Calculated properties

## trigonal Na2MnN2(11-20) slab (P-3m1), thickness t = 8.9 Å
r2SCAN results
density of states within about 0.2 eV of the Fermi level: 0.279 states/eV per atom
spin polarisation near the Fermi level: 32.49 %
largest spin moment on one atom: 2.728 μB

## InSb, film with its surfaces parallel to the (100) planes, approximately 14 Å thick, with As on the outermost Sb sites
PBE+D3(BJ) results
density of states within about 0.2 eV of the Fermi level: 0.433 states/eV per atom

## WZ AlAs
PBEsol0 results
computed band gap: 3.06 eV
expt.: AlAs (sphalerite, F-43m): band gap = 2.23 eV (298 K)

## orthorhombic Al7GaP4As4 (Pmm2), point defect Ge_As (next to 4 Al), doped with 25% germanium
PBE results
lattice constant a: 7.866 Å
lattice constant b: 7.872 Å
lattice constant c: 5.761 Å
mean distance from the doped site to its 4 nearest neighbours: 2.491 Å
change in volume per atom: 0.563 %

## trigonal SnGe2 (P3m1), point defect V_Sn^0 (site 1 of 2), 24-atom cell, Sn-rich growth conditions
PBEsol results
formation energy: 2.35 eV

## HfTiZr2O8 (P1)
PBEsol0 results
remark: doubtful: it includes the strain energy of another functional's geometry
energy of mixing from HfZrO4 and TiZrO4 in the Pc structure: 16.61 meV/atom

## trigonal Hf3CN2 (P-3m1)
PBE results
bulk modulus: 257 GPa

## tetragonal TaVC2(110) slab (P4/mmm), thickness t = 6.5 Å
WC results
computed band gap: 0.00 eV

## monoclinic NbTe2(010) slab (C2/m), thickness t = 7.2 Å
PBE results
surface energy: 0.49 J/m²

## rhombohedral Mg6ZnS7 (R-3m), point defect S_Mg^0 (site 3 of 3), simulation box of 42 atoms
PBE results
mean outward shift of the defect site's first shell of neighbours: 0.089 Å
largest shift of a host atom: 0.236 Å

## orthorhombic FeB(001) slab (Cmcm), thickness t = 7.4 Å
PBE results
surface energy: 3.05 J/m²

## TaNbC2 (P4/mmm), (110) surface, 6.6 Å film
LDA results
work function: 3.80 eV

## rhombohedral MgZnHf2O6 (R3), point defect V_Mg^0, simulation box of 40 atoms
HSE06@PBE results
computed widest gap near the Fermi level: 4.850 eV
computed gap between filled and empty levels: 0.536 eV
net spin moment of the cell: 2 μB
largest spin moment on one atom: 0.201 μB

## ferroelectric NaNO2(010) slab, thickness t = 11.0 Å
MACE-MPA-0+D3(BJ) (machine-learned potential) results
surface energy: 0.55 J/m²

## monoclinic InGa3Al3P7 (Cm)
PET-MAD-S 1.6+D3(BJ) (machine-learned potential) results
bulk modulus: 80 GPa

## hexagonal Ag3As (P63cm), point defect Ge_As, 1 in every 6 substituted
PBEsol results
density of states within about 0.4 eV of the Fermi level: 0.230 states/eV per atom

## cubic LiLu4AlSe8 (F-43m), point defect Cu_i^0, simulation box of 28 atoms
PBEsol results
largest shift of a host atom: 0.186 Å

## WN (P63mc), (10-10) surface, 5.1 Å film
LDA results
work function: 5.17 eV
expt.: WN (phase not stated): work function = 5 eV

## monoclinic HfZrS4 (P2/m), two-dimensional structure, N = 2 layers
HSEsol results
electron affinity: 5.19 eV

## rhombohedral AsPI6 (R3)
r²SCAN+D3(BJ) results
bulk modulus: 8 GPa

## trigonal CdZn2S3 (P3m1), point defect Cu_Zn (site 2 of 4), 1 in every 12 substituted
PBE results
remark: doubtful: the moment doesn't fit the electron count, so bands are partly filled on this k-mesh
net spin moment of the cell: 0.750 μB
largest spin moment on one atom: 0.252 μB

## rhombohedral SnBiSbTe4 (R3m), two-dimensional structure, N = 2 layers
LDA results
electron affinity: 4.53 eV

## GaAlAsSb (Pm), neutral As-on-Sb antisite (site 3 of 4), 32-atom cell, from the pure elements
PBEsol results
formation energy: -0.34 eV

## rhombohedral MgZnSe2(11-20) slab (R3m), thickness t = 6.1 Å
HSE06 results
electron affinity: 3.13 eV